Calculated properties

first transition state in the aqueous cleavage of the Si-N bond of Si(OSiH3)(NH2)2-NHSiH3 (a cluster model of silicon oxynitride) by OH⁻, 3 further explicit waters, etchant at 1 mol/L, associative path; at this point: Si-O forms by B3LYP-D4/C-PCM => Si–N distance to the leaving group 1.723 Å, magnitude of the imaginary vibrational frequency 92 cm^-1, Si-O distance (forming bond) 2.727 Å, ∠(forming bond, bond to LG) 78 deg
second transition state for H3PO4-assisted hydrolysis of the Si–N bond in the silicon nitride cluster model SiF3-N(SiH3)2 in aqueous solution, 3 further explicit waters, etchant at 1 mol/L, associative path; at this point: 2 H transfers by B3LYP-D4/C-PCM => Si–N distance to the leaving group 1.737 Å, magnitude of the imaginary vibrational frequency 180 cm^-1
the first intermediate in the aqueous cleavage of the Si-N bond of Si(NH2)2-NH in the ring Si(NH2)2NH(SiH2NH)3 (a cluster model of silicon nitride) by HF, 3 further explicit waters, etchant at 1 mol/L, associative path; at this point: adduct by B3LYP-D4/C-PCM => Si–N distance to the leaving group 1.735 Å, d(Si–F) of the new bond 1.754 Å, entering group–reaction centre–leaving group bond angle 89 deg
transition state 1 of the Si(NH2)3-NHSiH3 + OH⁻ reaction in water (Si-N cleavage, silicon nitride cluster model), 3 further explicit waters, etchant at 1 mol/L, associative path; at this point: Si-O forms by B3LYP-D4/C-PCM => Si–N distance to the leaving group 1.738 Å, magnitude of the imaginary vibrational frequency 152 cm^-1, Si-O distance (forming bond) 2.472 Å, ∠(forming bond, bond to LG) 80 deg
TS2 of Si-N scission by H3PO4(aq) (silicon nitride modeled as the cluster Si(NH2)2F-NHSiH3), 2 further explicit waters, etchant at 1 mol/L, associative path; at this point: 2 H transfers by B3LYP-D4/C-PCM => Si–N distance to the leaving group 1.716 Å, magnitude of the imaginary vibrational frequency 932 cm^-1
the fifth intermediate in the aqueous cleavage of the Si-N bond of Si(NH2)2F-N(SiH3)2 (a cluster model of silicon nitride) by water, 3 further explicit waters, in pure water, associative path; at this point: adduct by B3LYP-D4/C-PCM => Si–N distance to the leaving group 1.972 Å
first transition state in the aqueous cleavage of the Si-N bond of Si(OH)3-NHSiH3 (a cluster model of silicon nitride) by NH2OH (by its O), 3 further explicit waters, etchant at 1 mol/L, associative path; at this point: Si-O forms by B3LYP-D4/C-PCM => Si–N distance to the leaving group 1.901 Å, magnitude of the imaginary vibrational frequency 156 cm^-1, Si-O distance (forming bond) 2.355 Å, ∠(forming bond, bond to LG) 174 deg
reaction of SiH2Cl2 with (CH3)2NNH2 to form SiHCl2NHN(CH3)2 and H2 in the gas phase by ωB97X-D3(BJ) => length of the newly formed Si–N bond in the first product 1.69 Å, Mayer bond index for the Si-N bond formed in the first product 1.26, Hirshfeld partial charge on the Si atom of the first product 0.37 e, newly formed H–H bond length in the second product 0.76 Å, Mayer BO (new H-H bond, product 2) 1.00
third intermediate in the aqueous cleavage of the Si-N bond of Si(NH2)(OH)2-N(SiH3)2 (a cluster model of silicon nitride) by water (helped by H3PO4), 3 further explicit waters, etchant at 1 mol/L, associative path; at this point: adduct by B3LYP-D4/C-PCM => Si–N distance to the leaving group 2.016 Å
the first transition state in the aqueous cleavage of the Si-N bond of Si(OH)F2-NHSiH3 (a cluster model of silicon nitride) by F⁻, 3 further explicit waters, etchant at 1 mol/L, associative path; at this point: Si-O forms and 2 H transfers by B3LYP-D4/C-PCM => Si–N distance to the leaving group 1.739 Å, magnitude of the imaginary vibrational frequency 446 cm^-1, Si-O distance (forming bond) 1.845 Å, ∠(forming bond, bond to LG) 88 deg
fifth transition state in the aqueous cleavage of the Si-N bond of Si(NH2)2F-NHSiH3 (a cluster model of silicon nitride) by water (helped by H2SO4), 3 further explicit waters, etchant at 1 mol/L, its parts already together, associative path; at this point: 2 H transfers by B3LYP-D4/C-PCM => Si–N distance to the leaving group 1.836 Å, magnitude of the imaginary vibrational frequency 611 cm^-1
first intermediate in the wet etching of silicon nitride by OH⁻(aq), modeled as Si-N bond breaking in the Si(NHSiH3)2(NH2)-NH2 cluster, 3 further explicit waters, etchant at 1 mol/L, associative path; at this point: adduct by B3LYP-D4/C-PCM => Si–N distance to the leaving group 1.791 Å, d(Si–O) of the new bond 1.825 Å, entering group–reaction centre–leaving group bond angle 89 deg
first transition state in the aqueous cleavage of the Si-N bond of Si(OH)3-NHSiF3 (a cluster model of silicon nitride) by acid hydrolysis with H3O⁺, 3 further explicit waters, etchant at 1 mol/L, associative path; at this point: Si-O forms by B3LYP-D4/C-PCM => Si–N distance to the leaving group 1.880 Å, magnitude of the imaginary vibrational frequency 49 cm^-1, Si-O distance (forming bond) 2.770 Å, ∠(forming bond, bond to LG) 169 deg
silicon nitride cluster model Si(OH)3-NH2 in the second intermediate state of its Si–N bond-breaking reaction with aqueous OH⁻, 3 further explicit waters, etchant at 1 mol/L, associative path; at this point: adduct by B3LYP-D4/C-PCM => Si–N distance to the leaving group 2.035 Å
second transition state in the aqueous cleavage of the Si-N bond of Si(NH2)3-N(SiH3)2 (a cluster model of silicon nitride) by F⁻, 3 further explicit waters, etchant at 1 mol/L, associative path; at this point: Si-N breaks by B3LYP-D4/C-PCM => Si–N distance to the leaving group 2.794 Å, magnitude of the imaginary vibrational frequency 71 cm^-1
fourth transition state in the aqueous cleavage of the Si-N bond of Si(NH2)2F-NHSiH3 (a cluster model of silicon nitride) by two HF, 3 further explicit waters, etchant at 1 mol/L, its parts already together, associative path; at this point: 2 H transfers by B3LYP-D4/C-PCM => Si–N distance to the leaving group 1.955 Å, magnitude of the imaginary vibrational frequency 918 cm^-1